Simulation summary

RPBE on rescaled PBEsol geometries run on cubic nickel (Fm-3m, #225), large two-dimensional adatom island on the (111) face, unreconstructed, Wulff shape at 0 K from the A step (close-packed, with a square microfacet), the B step (close-packed, with a triangular microfacet) and the open step along [11-2] (remark: the same calculation in r2SCAN+rVV10 missed its lab check) finished: ratio of the island's greatest width to its least = 1.15, share of the island's perimeter (taken by the A step) = 43 %, share of the island's perimeter (taken by the B step) = 57 %, share of the island's perimeter (taken by the open step along [11-2]) = 0.0 %